Computed values

[r²SCAN] SrP₂ (space group P2₁/c): volumetric mass density = 3.38 g/cm^3, energy above the lowest-energy combination of other phases = -1 meV per atom, cohesive energy of the solid = 3.81 eV per atom
[r2SCAN+rVV10] OsBi₂₄Sb₇S₄₈ (space group P1): volumetric mass density = 6.05 g/cm^3, energy above the lowest-energy combination of other phases = 65 meV per atom, cohesive energy of the solid = 3.32 eV per atom
[LDA] Mg2Ag5Al (space group Pbam): volumetric mass density = 7.90 g/cm^3, energy above the lowest-energy combination of other phases = 3 meV per atom, N(EF) = 0.26 per eV per atom
[r²SCAN] Ga₁₃Rh₄ (space group C2/m): volumetric mass density = 8.14 g/cm^3, energy above the lowest-energy combination of other phases = 58 meV per atom, cohesive energy of the solid = 3.82 eV per atom, N(EF) = 0.26 per eV per atom
[r²SCAN] In₅CaO₈ (space group F4̄3m): volumetric mass density = 6.18 g/cm^3, energy above the lowest-energy combination of other phases = 56 meV per atom, cohesive energy of the solid = 4.59 eV per atom, N(EF) = 0.09 per eV per atom
[r²SCAN] Ga₃Pd₂Sr (space group P6/mmm): volumetric mass density = 7.58 g/cm^3, energy above the lowest-energy combination of other phases = 61 meV per atom, cohesive energy of the solid = 3.73 eV per atom, N(EF) = 0.49 per eV per atom
[r2SCAN+rVV10] Al₂CO (aluminium monoxycarbide) (space group P6₃mc): volumetric mass density = 3.46 g/cm^3, energy above the lowest-energy combination of other phases = 78 meV per atom, cohesive energy of the solid = 5.97 eV per atom; vs observed: Al2CO (wurtzite type, P63mc): density 3.09 g/cm³ (X-ray density, x-ray diffraction)
[r²SCAN] BaTm2O4 (space group Pnma): volumetric mass density = 8.59 g/cm^3, energy above the lowest-energy combination of other phases = -11 meV per atom
[r²SCAN] kesterite Ag2ZnGeS4 (space group I-4): volumetric mass density = 4.66 g/cm^3, energy above the lowest-energy combination of other phases = -19 meV per atom, cohesive energy of the solid = 3.33 eV per atom; vs observed: Ag2ZnGeS4 (tetragonal): density 4.6799 g/cm³ (calculated from X-ray lattice parameters)
[r2SCAN+rVV10] Sr2Ta2O7 (space group Cmcm): volumetric mass density = 7.07 g/cm^3, energy above the lowest-energy combination of other phases = -3 meV per atom, cohesive energy of the solid = 7.06 eV per atom
[r2SCAN+rVV10] Lu₃SeS₂ (space group P3̄m1): volumetric mass density = 9.27 g/cm^3, energy above the lowest-energy combination of other phases = 16 meV per atom, cohesive energy of the solid = 5.78 eV per atom, N(EF) = 0.44 per eV per atom
[r²SCAN] PdBaSi₃ (space group I4mm): volumetric mass density = 5.46 g/cm^3, energy above the lowest-energy combination of other phases = 28 meV per atom, cohesive energy of the solid = 4.53 eV per atom, N(EF) = 0.35 per eV per atom
[r²SCAN] HoAl3 (space group Pm-3m): volumetric mass density = 5.44 g/cm^3, energy above the lowest-energy combination of other phases = 9 meV per atom, N(EF) = 0.27 per eV per atom; vs observed: density 5.324 g/cm³ (cubic, X-ray density)
[r²SCAN] Pt₅Pd₅Ti₂ (space group C2/m): volumetric mass density = 14.81 g/cm^3, energy above the lowest-energy combination of other phases = 6 meV per atom, cohesive energy of the solid = 5.46 eV per atom, N(EF) = 0.73 per eV per atom
[PBEsol] NiGaAl (space group F-43m): volumetric mass density = 5.84 g/cm^3, energy above the lowest-energy combination of other phases = 77 meV per atom, N(EF) = 0.42 per eV per atom
[r²SCAN] ScIrAs (space group Pnma): volumetric mass density = 10.51 g/cm^3, cohesive energy of the solid = 5.73 eV per atom, N(EF) = 0.52 per eV per atom
[r²SCAN] ZrGe₂O₆ (space group Pbcn): volumetric mass density = 6.15 g/cm^3, energy above the lowest-energy combination of other phases = 30 meV per atom, cohesive energy of the solid = 5.80 eV per atom
[r²SCAN] Sc₂TeS₂ (space group Fddd): volumetric mass density = 3.83 g/cm^3, energy above the lowest-energy combination of other phases = 38 meV per atom, cohesive energy of the solid = 5.15 eV per atom
[r²SCAN] GaPtSc (space group Pnma): volumetric mass density = 9.93 g/cm^3, energy above the lowest-energy combination of other phases = -67 meV per atom, cohesive energy of the solid = 5.33 eV per atom, N(EF) = 0.43 per eV per atom
[r²SCAN] tetragonal yttrium oxide fluoride: volumetric mass density = 5.14 g/cm^3, energy above the lowest-energy combination of other phases = 17 meV per atom, cohesive energy of the solid = 6.81 eV per atom; vs observed: YOF (phase not stated): density 5.18 g/cm³
[r2SCAN+rVV10] Nb₃Sb₂Te₅ (space group I4̄3m): volumetric mass density = 8.03 g/cm^3, energy above the lowest-energy combination of other phases = -21 meV per atom, cohesive energy of the solid = 4.30 eV per atom
[r²SCAN] ZrNi2Zn3 (space group P6/mmm): volumetric mass density = 8.00 g/cm^3, energy above the lowest-energy combination of other phases = -17 meV per atom, cohesive energy of the solid = 3.58 eV per atom, N(EF) = 0.73 per eV per atom
[r²SCAN] HgAg₂GeTe₂S₂ (space group C2): volumetric mass density = 6.19 g/cm^3, energy above the lowest-energy combination of other phases = 43 meV per atom, cohesive energy of the solid = 2.75 eV per atom
[r²SCAN] BiPr₂N (space group P4/nmm): volumetric mass density = 7.76 g/cm^3, energy above the lowest-energy combination of other phases = 2 meV per atom, N(EF) = 0.12 per eV per atom
[r2SCAN+rVV10] Bi₃Rb₂ (space group Fmmm): volumetric mass density = 6.27 g/cm^3, energy above the lowest-energy combination of other phases = 35 meV per atom, cohesive energy of the solid = 2.24 eV per atom, N(EF) = 0.12 per eV per atom
[r2SCAN+rVV10] Mo₂WO₈ (space group P3̄m1): volumetric mass density = 5.05 g/cm^3, energy above the lowest-energy combination of other phases = 135 meV per atom, cohesive energy of the solid = 6.00 eV per atom, N(EF) = 0.24 per eV per atom
[r²SCAN] Nb₂₄ErLa₇O₇₂ (space group P1): volumetric mass density = 5.18 g/cm^3, energy above the lowest-energy combination of other phases = 28 meV per atom
[r2SCANh] VGa₇Cu₈O₁₆ (space group C2/m): volumetric mass density = 6.21 g/cm^3, energy above the lowest-energy combination of other phases = 6 meV per atom
[r²SCAN] ReAl₃₁O₄₈ (space group R3): volumetric mass density = 4.32 g/cm^3, energy above the lowest-energy combination of other phases = 45 meV per atom, cohesive energy of the solid = 6.40 eV per atom
[r2SCAN+rVV10] ZrSnF6 (space group P2/c): volumetric mass density = 5.01 g/cm^3, energy above the lowest-energy combination of other phases = -3 meV per atom, cohesive energy of the solid = 5.32 eV per atom; vs observed: ZrSnF6 (phase not stated): density 4.21 g/cm³ (298 K)
[r2SCAN+rVV10] Ag3SiS4 (space group I-42m): volumetric mass density = 4.66 g/cm^3, energy above the lowest-energy combination of other phases = 39 meV per atom, cohesive energy of the solid = 3.67 eV per atom, N(EF) = 0.90 per eV per atom
[r²SCAN] Al₂GaTi₃ (space group P3̄m1): volumetric mass density = 4.63 g/cm^3, energy above the lowest-energy combination of other phases = 156 meV per atom, cohesive energy of the solid = 4.34 eV per atom, N(EF) = 0.65 per eV per atom